The reaction Si-O-H* + InMe3 → Si-O-InMe2* + CH4 (next cycle's ligand exchange; following O-H* + SiCl4 → O-SiCl3* + HCl and then O-SiCl3* + H2O → O-SiCl2(OH)* + HCl and then O-SiCl2(OH)* + H2O → O-SiCl(OH)2* + HCl and then O-SiCl(OH)2* + H2O → O-Si(OH)3* + HCl; the grafted Si is bonded to one O of the surface) on α-cristobalite SiO$_2$(101) with a single-silanol density of 4.9 nm⁻² (A$_{cell}$ = 1.63 nm²) was studied in r2SCAN+rVV10 (remark: this method missed its lab check on barriers), where its activation energy E$_a$ measured from the adsorbed state equals 0.64 eV, its energy of the activated complex with the isolated reactants taken as zero equals -0.26 eV, its reverse activation barrier E$_a$,r with respect to the adsorbed products equals 1.48 eV and its effective barrier with desorption included (largest climb from any state to a later one along the reaction path) equals 0.64 eV.